DD-RSH-CAM gives Zn2CdMgBa2Se6 in C2/m (biaxial ε∥ = -1.6%, (010) plane) a calculated band gap of 3.10 eV.
PET-OMat-S (machine-learned potential) gives NiSnO2 in P63/mmc (remark: not the ground state; without LO-TO splitting) a highest zone-center phonon of 616 cm⁻¹.
r²SCAN gives BaHfBi2 in R-3m (-2% biaxial strain in the (0001) plane) a lowest optical phonon at the zone centre (negative if imaginary) of 72.32 cm⁻¹.
HSE predicts that L12 Ni3Si (+1% [110] uniaxial strain) has a lowest optical phonon at the zone centre (negative if imaginary) of 197.5 cm⁻¹.
rVV10 predicts that MgMoO4 in Cmcm has a lowest optical phonon at the zone centre (negative if imaginary) of 111.2 cm⁻¹.
r²SCAN+rVV10 gives MoZrS2Te2 in P3m1 a volume of 24.0 Å³ per atom.
LDA gives Fe2Na2OSe2 in I4/mmm a calculated band gap of 0.00 eV.
PBE0 gives In4BAs5 in I-4 a calculated smallest direct gap of 1.427 eV.
HSE predicts that ZnPbSe2 in Pmn21 (lattice fixed to that of HgZnSe2) (remark: doubtful: a control may not isolate what it is meant to, or may not be quite as described) has a calculated band gap of 1.33 eV.
GGA-PBEsol predicts that Al2CuIr in Fm-3m has a phonon-limited resistivity at 300 K of 13.1 μΩ cm.
GGA-PBEsol gives Be2HgS2Te in P3m1 a formation energy of -0.48 eV per atom.
r²SCAN predicts that AgTi3 in Pm-3n (biaxial ε∥ = -1%, (001) plane) has a density of 6.321 g/cm³, a mean distance to the nearest neighbour of 2.613 Å, a shortest distance from Ti to its first shell of neighbours of 2.520 Å, a longest distance from Ti to its first shell of neighbours of 3.142 Å and a strain normal to the (001) plane of 0.714 %.
GW (G₀W₀@r²SCAN) gives TlNa2PS4 in I-42m a calculated smallest direct gap of 4.388 eV.
r²SCAN+SOC gives Al5P2As2Bi in R3m (biaxial ε∥ = -1.5%, (0001) plane) a density of states within about 0.2 eV of the Fermi level of 0.073 states/eV per atom.
MACE-MPA-0 (machine-learned potential) predicts that BiTiO3 in R-3c has a lowest optical phonon at the zone centre (negative if imaginary) of -144.6 cm⁻¹.
TM predicts that RbKAg2Se2 in P4mm (remark: doubtful) has a hole mass (harmonic mean over directions) of 0.800 m_e.